## ZrV2C (Cmcm)
PET-OMat-S (machine-learned potential) results
lowest q = 0 optical phonon frequency ν_opt (minus sign if imaginary): 149.1 cm⁻¹

## cubic ScRuNiSn (F-43m, cubic)
HSE results
lowest q = 0 optical phonon frequency ν_opt (minus sign if imaginary): 150.1 cm⁻¹

## rhombohedral Ta2Ti3Mn (R-3m, rhombohedral)
HSE results
lowest q = 0 optical phonon frequency ν_opt (minus sign if imaginary): 130.9 cm⁻¹

## hexagonal HfTaAsP (P63mc, hexagonal)
GGA-PBEsol results
lowest q = 0 optical phonon frequency ν_opt (minus sign if imaginary): 80.01 cm⁻¹

## orthorhombic TaNb3Sn2 (Amm2, orthorhombic)
PET-OMat-S (machine-learned potential) results
lowest q = 0 optical phonon frequency ν_opt (minus sign if imaginary): 87.61 cm⁻¹

## tetragonal CdHg2ZnTe4 (P-4m2, tetragonal), under biaxial strain of +1% in the (110) plane
GGA-PBEsol results
lowest q = 0 optical phonon frequency ν_opt (minus sign if imaginary): 24.05 cm⁻¹

## tetragonal NaLi2AgI4 (I-42m, tetragonal), uniaxially strained by -4.5% along [110], zero transverse strain
r²SCAN results
lowest q = 0 optical phonon frequency ν_opt (minus sign if imaginary): 29.62 cm⁻¹
orientationally averaged electronic relative permittivity ε_r,∞: 3.279
n_avg (long-wavelength limit, mean over directions): 1.811

## polar orthorhombic zirconia, under biaxial strain of +1% in the (010) plane
GGA-PBEsol results
lowest q = 0 optical phonon frequency ν_opt (minus sign if imaginary): 122.2 cm⁻¹
orientationally averaged electronic relative permittivity ε_r,∞: 5.514
n_avg (long-wavelength limit, mean over directions): 2.348
expt.: unstrained ZrO2 (phase not stated): electronic permittivity = 4.8 (from refractive index squared), refractive index = 2.19 (average index)